DFT results

MnSrCs2I2Br4 (space group I4/mmm) was studied in MACE-MPA-0 (machine-learned potential) (remark: doubtful: the cell and its end members may not have kept one structure), where its ΔE_mix vs. Fm-3m Cs2SrMnBr6 and Fm-3m Cs2SrMnI6 equals 2.196 meV atom⁻¹.
AgPtZr4 (space group P4/mmm) was studied in LAK, where its computed band gap E_g equals 0.00 eV.
Within optPBE-vdW, Bi2Sb2SSeTe4 (space group Cm) (uniaxial ε_[001] = +2%, ε_⊥ = 0) is found to have an energy difference ΔE with respect to the unstrained lattice of 2.520 meV atom⁻¹ and a uniaxial normal stress (compression negative) of 1.220 GPa.
Within r2SCAN, Y3Au2In (space group P4/mmm) is found to have a cell volume per atom of 24.3 A^3/atom.
Within PET-OMAD-S+D3(BJ) (machine-learned potential), AgHg2GaTe4 (space group I-42m) (+2.4% biaxial strain in the (001) plane) is found to have a cell volume per atom of 31.3 A^3/atom.
Zr10AgAu (space group C2/m) was studied in PBEsol, where its crystal density equals 8.021 g cm⁻³, its mean distance to the closest neighbouring atom equals 2.963 Å, its lattice parameter a equals 9.484 Å, its unit-cell edge length b equals 7.409 Å, its c-axis length equals 7.553 Å and its conventional-cell β equals 108.3 °.
NiPd4 (space group I4/mmm) (-2% strain applied along the [110] axis) was studied in PBEsol, where its mean ε_trans equals 0.826 %.
Al2Rh3Fe (space group P4/mmm) (+1.5% strain applied along the [100] axis) was studied in HISS, where its magnetization M equals 0.71 Bohr magnetons per atom.
Hf2TiN2 (space group R-3m) (+2.25% shear strain between [0001] and [1-100]) was studied in r2SCAN (remark: without LO-TO splitting), where its highest phonon wavenumber at q = 0 (without LO–TO splitting) equals 518 1/cm.
SnMnMg (space group P4/nmm) was studied in HSE06 (remark: without LO-TO splitting), where its highest phonon wavenumber at q = 0 (without LO–TO splitting) equals 222 1/cm.
Al2In4NSbAs4 (space group Pm) (+1% strain applied along the [100] axis) was studied in PBEsol, where its energy difference ΔE with respect to the unstrained lattice equals 0.607 meV atom⁻¹ and its uniaxial normal stress (compression negative) equals 0.786 GPa.
Within r2SCAN, D019 Mg3Y is found to have a density of states N(E) averaged over approximately E_F ± 0.2 eV of 0.751 states/eV per atom.
Within PBEsol, InAg2Y3 (space group P4/mmm) is found to have a minimum optical phonon frequency ω_min at the Γ point (imaginary modes negative) of 65.74 1/cm, an ab-plane electron-phonon resistivity at 300 K of 43.12 μΩ·cm, a phonon-limited electrical resistivity ρ_c at 300 K of 47.20 μΩ·cm, an electron-phonon coupling parameter of 0.359 and an electronic MFP λ_e (T = 300 K) of 4.289 nm.
Within r2SCAN, Sn7Ge3PbSi (space group P3m1) (at a pressure of 3 GPa) is found to have a minimum optical phonon frequency ω_min at the Γ point (imaginary modes negative) of 24.75 1/cm.
IrNaTe2 (space group P6_3/mmc) (biaxial ε_∥ = +1.5%, (0001) plane) was studied in PBEsol, where its energy difference ΔE with respect to the unstrained lattice equals 4.358 meV atom⁻¹ and its average in-plane stress (tensile positive) equals 1.794 GPa.
InZnTlCl6 (space group P312) was studied in PBEsol, where its cell volume per atom equals 28.0 A^3/atom.
Within r2SCAN, Cd2Ir (space group Fm-3m) is found to have a crystal density of 10.88 g cm⁻³, a mean distance to the closest neighbouring atom of 2.745 Å, a lattice parameter a of 6.339 Å and a Cd-site bond length averaged over the 4 nearest neighbours of 2.745 Å.
Within HSE06, Ba3Li2Zn (space group P4/mmm) is found to have an incompressibility of 12 GPa.
InB3P2Sb2 (space group P-4m2) was studied in PBEsol (remark: without LO-TO splitting), where its highest phonon wavenumber at q = 0 (without LO–TO splitting) equals 630 1/cm.
Within PBEsol, Cu2PtTi (space group I4/mmm) is found to have an elastic modulus C13 of 161.3 GPa, an elastic modulus C33 of 241.4 GPa, an elastic modulus C44 of 119.7 GPa, a free-carrier plasma energy averaged over all directions of 4.448 eV, an in-plane Drude plasma frequency of 4.987 eV and a Drude plasma energy ħω_p along the c axis of 3.100 eV.
Hf2CSn MAX phase was studied in WC, where its computed band gap E_g equals 0.00 eV.
perovskite NiLiH3 was studied in PBEsol, where its E_f equals -0.31 eV per atom.
MnRh2Ti (space group Fm-3m) (on the lattice of MnRh2Ga) was studied in PBEsol, where its magnetization M equals 1.18 Bohr magnetons per atom.
Within r2SCAN, InBa2O3Br (space group P4/nmm) (biaxial ε_∥ = -1%, (001) plane) is found to have a strain along the (001) plane normal of 1.232 %.